DFT results

With DFT (PBEsol), we obtain for Cs3PS3 in No. 160 (uniaxial strain ∥ [1-100]: -1.5%) an atomic volume of 32.4 Å3/atom.
With vdW-DF2, we obtain for AgCdI3 in No. 12 an atomic volume of 40.1 Å3/atom.
With OFR2, we obtain for ordered YTe0.5Se0.5 in No. 99 an atomic volume of 25.9 Å3/atom.
Calculations on Au2In3Sb in No. 115 with HISS yield an atomic volume of 24.2 Å3/atom.
Calculations on Al3BN2P2 in No. 115 (pressurized to 4 GPa) with r2SCAN meta-GGA yield an atomic volume of 12.5 Å3/atom.
Calculations on Sn2Pb2S3Se in Cm with r2SCAN meta-GGA yield an atomic volume of 26.8 Å3/atom.
With MACE-MPA-0 (machine-learned potential), we obtain for Ca2Sn3O8 in No. 12 an atomic volume of 14.4 Å3/atom.
With PET-OMat-S (machine-learned potential), we obtain for ordered Ca2NCl0.5I0.5 in No. 166 an atomic volume of 21.3 Å3/atom.